Calculated properties

Calculations on Sc4RhAgGa2 in R-3m with r2SCAN yield a formation energy from the elements of -0.66 eV atom⁻¹.